First-principles data

ordered Mg0.5Zn0.5Sn0.5Ge0.5N2 (space group P1, No. 1); PET-OMat-S (machine-learned potential); transverse elastic wave velocity in the polycrystal: 3.714 km s⁻¹; Debye temperature from elastic constants: 522.8 K
Hf3ZrMn8 (space group P3m1); SevenNet-0 (machine-learned potential); transverse elastic wave velocity in the polycrystal: 1.589 km s⁻¹; Debye temperature from elastic constants: 221.9 K
ThHf3Pd12 (space group P-3m1, No. 164); MACE-MPA-0 (machine-learned potential); transverse elastic wave velocity in the polycrystal: 2.402 km s⁻¹; Debye temperature from elastic constants: 312.5 K
Cd4Hg2SeSTe4 (space group C2, No. 5); Stillinger-Weber (force field); transverse elastic wave velocity in the polycrystal: 1.778 km s⁻¹; Debye temperature from elastic constants: 187.8 K
ordered In0.5Al0.25Ga1.25O3 (space group P1, No. 1); MACE-MPA-0+D3(BJ) (machine-learned potential); transverse elastic wave velocity in the polycrystal: 3.261 km s⁻¹; Debye temperature from elastic constants: 482.3 K
CoRhAgCu (space group P1, No. 1); MACE-MPA-0 (machine-learned potential); transverse elastic wave velocity in the polycrystal: 2.189 km s⁻¹; Debye temperature from elastic constants: 304.1 K
VTaMoNbO8 (space group Cmm2, No. 35); CHGNet 0.3.0 (machine-learned potential); transverse elastic wave velocity in the polycrystal: 2.688 km s⁻¹; Debye temperature from elastic constants: 392.5 K
K4Zn3CdO6 (space group P1); MACE-MPA-0 (machine-learned potential); transverse elastic wave velocity in the polycrystal: 2.460 km s⁻¹; Debye temperature from elastic constants: 321.4 K
ordered Cd0.5Hg0.5ZnPBr0.5Cl0.5 (space group Cm, No. 8); PET-OMAD-S (machine-learned potential); transverse elastic wave velocity in the polycrystal: 1.633 km s⁻¹; Debye temperature from elastic constants: 186.1 K
ordered AgCd0.5Hg0.5AsS3 (space group P1, No. 1); PET-OMat-S (machine-learned potential); transverse elastic wave velocity in the polycrystal: 1.609 km s⁻¹; Debye temperature from elastic constants: 186.2 K
MnFe3 (space group Pm-3m); PET-OMat-S (machine-learned potential); transverse elastic wave velocity in the polycrystal: 2.871 km s⁻¹; Debye temperature from elastic constants: 417.0 K
Ta3Nb3PN5 (space group C2, No. 5); PET-OMAD-S (machine-learned potential); transverse elastic wave velocity in the polycrystal: 3.931 km s⁻¹; Debye temperature from elastic constants: 575.0 K
L12 PtAu3 (space group Pm-3m); PBEsol; transverse elastic wave velocity in the polycrystal: 1.157 km s⁻¹; Debye temperature from elastic constants: 154.1 K
Lu3ScS4 (space group Pm-3m, No. 221); MACE-MPA-0 (machine-learned potential); transverse elastic wave velocity in the polycrystal: 2.563 km s⁻¹; Debye temperature from elastic constants: 317.8 K
Ag10SbPS8 (space group Cm, No. 8); SevenNet-0 (machine-learned potential); transverse elastic wave velocity in the polycrystal: 1.056 km s⁻¹; Debye temperature from elastic constants: 125.3 K
ordered Sr0.5Ca0.5MgO4 (space group P-1, No. 2); SevenNet-0 (machine-learned potential); transverse elastic wave velocity in the polycrystal: 3.051 km s⁻¹; Debye temperature from elastic constants: 446.2 K
Sc3SN2 (space group Immm); MACE-MPA-0 (machine-learned potential); transverse elastic wave velocity in the polycrystal: 5.077 km s⁻¹; Debye temperature from elastic constants: 705.3 K
Li2TaNbO6 (space group Amm2); PBE; transverse elastic wave velocity in the polycrystal: 2.181 km s⁻¹; Debye temperature from elastic constants: 300.8 K
YScAl4N6 (space group Cm); PET-MAD-S 1.6 (machine-learned potential); transverse elastic wave velocity in the polycrystal: 5.197 km s⁻¹; Debye temperature from elastic constants: 792.2 K
Ca2CdC3N6 (space group C2/m, No. 12); MACE-MPA-0 (machine-learned potential); transverse elastic wave velocity in the polycrystal: 2.801 km s⁻¹; Debye temperature from elastic constants: 384.5 K
Ti2FeCo2Ga (space group Cmcm); SevenNet-0 (machine-learned potential); transverse elastic wave velocity in the polycrystal: 2.476 km s⁻¹; Debye temperature from elastic constants: 353.6 K
Si3Ge5 (space group P-43m); PET-OMAD-S (machine-learned potential); transverse elastic wave velocity in the polycrystal: 3.214 km s⁻¹; Debye temperature from elastic constants: 381.3 K
ScTaGaAl (space group Pmm2, No. 25); PBEsol; transverse elastic wave velocity in the polycrystal: 2.908 km s⁻¹; Debye temperature from elastic constants: 373.9 K
MnW3 (space group Fm-3m, No. 225); SevenNet-0 (machine-learned potential); transverse elastic wave velocity in the polycrystal: 1.544 km s⁻¹; Debye temperature from elastic constants: 210.3 K
SiC7 (space group P-43m); MACE-MPA-0 (machine-learned potential); transverse elastic wave velocity in the polycrystal: 7.802 km s⁻¹; Debye temperature from elastic constants: 1350 K
ScGaBi2O6 (space group R3, No. 146); MACE-MPA-0 (machine-learned potential); transverse elastic wave velocity in the polycrystal: 2.297 km s⁻¹; Debye temperature from elastic constants: 321.1 K
AlB5P5N (space group P31m, No. 157); PET-MAD-S 1.6 (machine-learned potential); transverse elastic wave velocity in the polycrystal: 6.737 km s⁻¹; Debye temperature from elastic constants: 971.1 K
CuAg3Br4 (space group P-43m, No. 215); PET-MAD-S 1.6 (machine-learned potential); transverse elastic wave velocity in the polycrystal: 0.814 km s⁻¹; Debye temperature from elastic constants: 90.76 K
ordered Hf0.25Zr0.25Ti0.5Ge0.5Si1.5 (space group C2, No. 5); PET-OMat-S (machine-learned potential); transverse elastic wave velocity in the polycrystal: 3.839 km s⁻¹; Debye temperature from elastic constants: 503.0 K
Cd3AlGaSnO8 (space group Cm, No. 8); MACE-MPA-0 (machine-learned potential); transverse elastic wave velocity in the polycrystal: 2.471 km s⁻¹; Debye temperature from elastic constants: 352.6 K
ordered Mg0.5Cd0.5SiAs2 (space group I-4, No. 82); PET-MAD-S 1.6 (machine-learned potential); transverse elastic wave velocity in the polycrystal: 2.743 km s⁻¹; Debye temperature from elastic constants: 316.6 K
K3AuSi3Ge (space group Pmn21, No. 31); PET-MAD-S 1.6 (machine-learned potential); transverse elastic wave velocity in the polycrystal: 1.767 km s⁻¹; Debye temperature from elastic constants: 190.7 K